{"formula": "ZnInGaO4", "sg": "R3m", "case": "Au_Zn, modeled as ordered, q = +1 defects at 1E20/cm³, no phonon scattering by electrons or holes", "xc": "PBEsol (partly with r²SCAN force constants) + T-matrix and Boltzmann transport", "remark": "the same calculation in r2SCAN missed its lab check on dopants that give free carriers; the real, disordered material conducts heat much less well", "mean phonon-defect scattering rate from the mass change alone (0.5 THz) [ns⁻¹]": 0.024, "mean phonon-defect scattering rate from the mass change alone (1 THz) [ns⁻¹]": 0.53, "mean phonon-defect scattering rate from the mass change alone (1.5 THz) [ns⁻¹]": 5.2, "mean phonon-defect scattering rate from the mass change alone (2 THz) [ns⁻¹]": 89, "mean phonon-defect scattering rate from the mass change alone (3 THz) [ns⁻¹]": 54, "mean phonon-defect scattering rate from the mass change alone (4 THz) [ns⁻¹]": 35}
{"formula": "corundum (Al2O3)", "case": "Ni_Al, 1E20 defects/cc, defect charge +1, free-carrier scattering off", "xc": "r²SCAN + T-matrix and Boltzmann transport", "remark": "this method missed its lab check on dopants that give free carriers", "mean phonon-defect scattering rate from the mass change alone (2 THz) [ns⁻¹]": 0.11, "mean phonon-defect scattering rate from the mass change alone (3 THz) [ns⁻¹]": 0.68, "mean phonon-defect scattering rate from the mass change alone (4 THz) [ns⁻¹]": 3.0, "mean phonon-defect scattering rate from the mass change alone (6 THz) [ns⁻¹]": 52, "mean phonon-defect scattering rate from the mass change alone (8 THz) [ns⁻¹]": 78, "mean phonon-defect scattering rate from the mass change alone (12 THz) [ns⁻¹]": 35}
{"formula": "β-Ga2O3", "case": "As_Ga, octahedrally coordinated Ga site, q = +2, defect density 1e20 cm⁻³, without phonon-carrier scattering", "xc": "PBEsol (partly with r²SCAN force constants) + T-matrix and Boltzmann transport", "remark": "the same calculation in r2SCAN missed its lab check on dopants that give free carriers; the longest shear waves are probably too slow", "mean phonon-defect scattering rate from the mass change alone (1 THz) [ns⁻¹]": 0.00052}
{"formula": "wurtzite AlN", "case": "S_N, 1E20 defects/cc, defect charge +1, free-carrier scattering off", "xc": "PBEsol (partly with r²SCAN force constants) + T-matrix and Boltzmann transport", "remark": "the same calculation in r2SCAN missed its lab check on dopants that give free carriers", "mean phonon-defect scattering rate from the mass change alone (2 THz) [ns⁻¹]": 0.062, "mean phonon-defect scattering rate from the mass change alone (3 THz) [ns⁻¹]": 0.34, "mean phonon-defect scattering rate from the mass change alone (4 THz) [ns⁻¹]": 1.2, "mean phonon-defect scattering rate from the mass change alone (6 THz) [ns⁻¹]": 12, "mean phonon-defect scattering rate from the mass change alone (8 THz) [ns⁻¹]": 18, "mean phonon-defect scattering rate from the mass change alone (12 THz) [ns⁻¹]": 15}
{"formula": "rock-salt MgO", "case": "Cl_O, 1E20 defects/cc, defect charge +1, free-carrier scattering off", "xc": "r²SCAN + T-matrix and Boltzmann transport", "remark": "this method missed its lab check on dopants that give free carriers", "mean phonon-defect scattering rate from the mass change alone (2 THz) [ns⁻¹]": 0.057, "mean phonon-defect scattering rate from the mass change alone (3 THz) [ns⁻¹]": 0.31, "mean phonon-defect scattering rate from the mass change alone (4 THz) [ns⁻¹]": 1.1, "mean phonon-defect scattering rate from the mass change alone (6 THz) [ns⁻¹]": 7.6, "mean phonon-defect scattering rate from the mass change alone (8 THz) [ns⁻¹]": 20, "mean phonon-defect scattering rate from the mass change alone (12 THz) [ns⁻¹]": 19}
{"formula": "wurtzite GaN", "sg": "P63mc", "case": "W_Ga, 1E20 defects/cc, defect charge +3, free-carrier scattering off", "xc": "PBEsol (partly with r²SCAN force constants) + T-matrix and Boltzmann transport", "remark": "the same calculation in r2SCAN missed its lab check on dopants that give free carriers; from a small supercell, whose images affect the defect strongly", "mean phonon-defect scattering rate from the mass change alone (1 THz) [ns⁻¹]": 0.15, "mean phonon-defect scattering rate from the mass change alone (1.5 THz) [ns⁻¹]": 0.95, "mean phonon-defect scattering rate from the mass change alone (2 THz) [ns⁻¹]": 4.4, "mean phonon-defect scattering rate from the mass change alone (3 THz) [ns⁻¹]": 88, "mean phonon-defect scattering rate from the mass change alone (4 THz) [ns⁻¹]": 64, "mean phonon-defect scattering rate from the mass change alone (6 THz) [ns⁻¹]": 31}
{"formula": "beta-Si3N4", "case": "Zn_Si, 1E20 defects/cc, defect charge -2, free-carrier scattering off", "xc": "HSE06 (partly with r²SCAN force constants) + T-matrix and Boltzmann transport", "remark": "the same calculation in r2SCAN missed its lab check on dopants that give free carriers; this method makes the pure crystal's conductivity far too high", "mean phonon-defect scattering rate from the mass change alone (2 THz) [ns⁻¹]": 0.25, "mean phonon-defect scattering rate from the mass change alone (3 THz) [ns⁻¹]": 2.0, "mean phonon-defect scattering rate from the mass change alone (4 THz) [ns⁻¹]": 5.9, "mean phonon-defect scattering rate from the mass change alone (6 THz) [ns⁻¹]": 58, "mean phonon-defect scattering rate from the mass change alone (8 THz) [ns⁻¹]": 64, "mean phonon-defect scattering rate from the mass change alone (12 THz) [ns⁻¹]": 44}
{"formula": "zinc-blende GeSi", "sg": "F-43m", "case": "Br on Ge's site, ordered model, charge +1, no free-carrier scattering, 1e20 defects/cm³", "xc": "PBEsol (partly with r²SCAN force constants) + T-matrix and Boltzmann transport", "remark": "the same calculation in r2SCAN missed its lab check on dopants that give free carriers; rough, as its electronic state depends on the k-points; the real, disordered material conducts heat much less well", "mean phonon-defect scattering rate from the mass change alone (0.5 THz) [ns⁻¹]": 0.00012, "mean phonon-defect scattering rate from the mass change alone (1 THz) [ns⁻¹]": 0.0022, "mean phonon-defect scattering rate from the mass change alone (1.5 THz) [ns⁻¹]": 0.014, "mean phonon-defect scattering rate from the mass change alone (2 THz) [ns⁻¹]": 0.089, "mean phonon-defect scattering rate from the mass change alone (3 THz) [ns⁻¹]": 1.1, "mean phonon-defect scattering rate from the mass change alone (4 THz) [ns⁻¹]": 0.91}
{"formula": "zinc-blende GaAs", "sg": "F-43m", "case": "Mg_Ga, 1E20 defects/cc, defect charge -1, free-carrier scattering off", "xc": "r²SCAN + T-matrix and Boltzmann transport", "remark": "this method missed its lab check on dopants that give free carriers", "mean phonon-defect scattering rate from the mass change alone (0.5 THz) [ns⁻¹]": 0.0046, "mean phonon-defect scattering rate from the mass change alone (1 THz) [ns⁻¹]": 0.082, "mean phonon-defect scattering rate from the mass change alone (1.5 THz) [ns⁻¹]": 0.53, "mean phonon-defect scattering rate from the mass change alone (2 THz) [ns⁻¹]": 3.2, "mean phonon-defect scattering rate from the mass change alone (3 THz) [ns⁻¹]": 24, "mean phonon-defect scattering rate from the mass change alone (4 THz) [ns⁻¹]": 5.2}
{"formula": "diamond (C)", "case": "Sr_C, 1 × 10²⁰ cm⁻³ defects in the -1 charge state, 1 unpaired electron each, excluding scattering by free carriers", "xc": "r²SCAN + T-matrix and Boltzmann transport", "remark": "this method missed its lab check on dopants that give free carriers; leaves out scattering by the defect's spin or reorientation; its structure depends on the supercell's size", "mean phonon-defect scattering rate from the mass change alone (4 THz) [ns⁻¹]": 2.5, "mean phonon-defect scattering rate from the mass change alone (6 THz) [ns⁻¹]": 27, "mean phonon-defect scattering rate from the mass change alone (8 THz) [ns⁻¹]": 380, "mean phonon-defect scattering rate from the mass change alone (12 THz) [ns⁻¹]": 160, "mean phonon-defect scattering rate from the mass change alone (16 THz) [ns⁻¹]": 67, "mean phonon-defect scattering rate from the mass change alone (24 THz) [ns⁻¹]": 76}
{"formula": "3C-SiC", "case": "In_Si, 1E20 defects/cc, defect charge -1, free-carrier scattering off", "xc": "PBEsol (partly with r²SCAN force constants) + T-matrix and Boltzmann transport", "remark": "the same calculation in r2SCAN missed its lab check on dopants that give free carriers; from a small supercell, whose images affect the defect strongly", "mean phonon-defect scattering rate from the mass change alone (2 THz) [ns⁻¹]": 0.95, "mean phonon-defect scattering rate from the mass change alone (3 THz) [ns⁻¹]": 7.9, "mean phonon-defect scattering rate from the mass change alone (4 THz) [ns⁻¹]": 62, "mean phonon-defect scattering rate from the mass change alone (6 THz) [ns⁻¹]": 250, "mean phonon-defect scattering rate from the mass change alone (8 THz) [ns⁻¹]": 76, "mean phonon-defect scattering rate from the mass change alone (12 THz) [ns⁻¹]": 62}
{"formula": "B3 AlSb", "case": "Ga_Al, neutral charge state, defect density 1×10²⁰ cm⁻³", "xc": "PBEsol (partly with r²SCAN force constants) + T-matrix and Boltzmann transport", "remark": "the same calculation in r2SCAN missed its lab check", "mean phonon-defect scattering rate from the mass change alone (0.5 THz) [ns⁻¹]": 0.011, "mean phonon-defect scattering rate from the mass change alone (1 THz) [ns⁻¹]": 0.29, "mean phonon-defect scattering rate from the mass change alone (1.5 THz) [ns⁻¹]": 5.6, "mean phonon-defect scattering rate from the mass change alone (2 THz) [ns⁻¹]": 8.4, "mean phonon-defect scattering rate from the mass change alone (3 THz) [ns⁻¹]": 2.1}
{"formula": "zinc-blende GaSb", "case": "P_Ga, neutral charge state, defect density 1×10²⁰ cm⁻³", "xc": "HSE06 (partly with r²SCAN force constants) + T-matrix and Boltzmann transport", "remark": "the same calculation in r2SCAN missed its lab check; rough, as its electronic state depends on the k-points; the force constants are rough", "mean phonon-defect scattering rate from the mass change alone (0.5 THz) [ns⁻¹]": 0.0050, "mean phonon-defect scattering rate from the mass change alone (1 THz) [ns⁻¹]": 0.10, "mean phonon-defect scattering rate from the mass change alone (1.5 THz) [ns⁻¹]": 1.3, "mean phonon-defect scattering rate from the mass change alone (2 THz) [ns⁻¹]": 7.4, "mean phonon-defect scattering rate from the mass change alone (3 THz) [ns⁻¹]": 4.5}
{"formula": "B4 ZnO", "case": "Si_Zn, 1E20 defects/cc, defect charge +2, free-carrier scattering off", "xc": "r²SCAN + T-matrix and Boltzmann transport", "remark": "this method missed its lab check on dopants that give free carriers", "mean phonon-defect scattering rate from the mass change alone (1.5 THz) [ns⁻¹]": 0.27, "mean phonon-defect scattering rate from the mass change alone (2 THz) [ns⁻¹]": 0.84, "mean phonon-defect scattering rate from the mass change alone (3 THz) [ns⁻¹]": 8.0, "mean phonon-defect scattering rate from the mass change alone (4 THz) [ns⁻¹]": 21}
{"formula": "3C-GaP", "case": "Sn_P, 1E20 defects/cc, defect charge -1, free-carrier scattering off", "xc": "PBEsol (partly with r²SCAN force constants) + T-matrix and Boltzmann transport", "remark": "the same calculation in r2SCAN missed its lab check on dopants that give free carriers", "mean phonon-defect scattering rate from the mass change alone (0.5 THz) [ns⁻¹]": 0.018, "mean phonon-defect scattering rate from the mass change alone (1 THz) [ns⁻¹]": 0.38, "mean phonon-defect scattering rate from the mass change alone (1.5 THz) [ns⁻¹]": 3.3, "mean phonon-defect scattering rate from the mass change alone (2 THz) [ns⁻¹]": 31, "mean phonon-defect scattering rate from the mass change alone (3 THz) [ns⁻¹]": 21}
{"formula": "zinc-blende InP", "case": "Sb_P, neutral charge state, defect density 1×10²⁰ cm⁻³", "xc": "r²SCAN + T-matrix and Boltzmann transport", "remark": "this method missed its lab check", "mean phonon-defect scattering rate from the mass change alone (0.5 THz) [ns⁻¹]": 0.034, "mean phonon-defect scattering rate from the mass change alone (1 THz) [ns⁻¹]": 0.88, "mean phonon-defect scattering rate from the mass change alone (1.5 THz) [ns⁻¹]": 14, "mean phonon-defect scattering rate from the mass change alone (2 THz) [ns⁻¹]": 17, "mean phonon-defect scattering rate from the mass change alone (3 THz) [ns⁻¹]": 7.5}
{"formula": "zinc-blende AlP", "case": "O_P, off-centre O configuration, q = -1, n_def = 1 × 10^20 cm^-3, phonon–electron scattering omitted", "xc": "PBEsol (partly with r²SCAN force constants) + T-matrix and Boltzmann transport", "remark": "the same calculation in r2SCAN missed its lab check on dopants that give free carriers", "mean phonon-defect scattering rate from the mass change alone (1 THz) [ns⁻¹]": 0.013, "mean phonon-defect scattering rate from the mass change alone (1.5 THz) [ns⁻¹]": 0.068, "mean phonon-defect scattering rate from the mass change alone (2 THz) [ns⁻¹]": 0.24, "mean phonon-defect scattering rate from the mass change alone (3 THz) [ns⁻¹]": 2.1, "mean phonon-defect scattering rate from the mass change alone (4 THz) [ns⁻¹]": 9.3, "mean phonon-defect scattering rate from the mass change alone (6 THz) [ns⁻¹]": 20}
{"formula": "cubic InAs", "sg": "F-43m", "case": "C_In, 1E20 defects/cc, defect charge +1, free-carrier scattering off", "xc": "HSE06 (partly with r²SCAN force constants) + T-matrix and Boltzmann transport", "remark": "the same calculation in r2SCAN missed its lab check on dopants that give free carriers; from a small supercell, whose images affect the defect strongly", "mean phonon-defect scattering rate from the mass change alone (0.5 THz) [ns⁻¹]": 0.042, "mean phonon-defect scattering rate from the mass change alone (1 THz) [ns⁻¹]": 0.80, "mean phonon-defect scattering rate from the mass change alone (1.5 THz) [ns⁻¹]": 6.9, "mean phonon-defect scattering rate from the mass change alone (2 THz) [ns⁻¹]": 43}